First-principles data

Formula; Symmetry; System; Method; Largest atomic spin magnetic moment [μB]
lanthanum titanium gallium oxide La2TiGaO6; P4/mmm; at 20 GPa; PBE; 0.392